Q: What does LAK on r2SCAN geometries give for an O atom (bonded to 2 Ga and 1 Zn; 2.48 Å from the defect) at interstitial H (charge -1; as H on metal; nearest metals Ga at 1.7 Å, In at 2.3 Å, Ga at 2.5 Å, Ga at 2.6 Å and Zn at 3.1 Å) in amorphous InGaZnO4 (cooled at 270 K/ps) (remark: such values missed their lab check; a learned potential made the glass; usually not the lowest form at this charge)?
A: The quadrupole coupling C_Q of ¹⁷O is 4.55 MHz.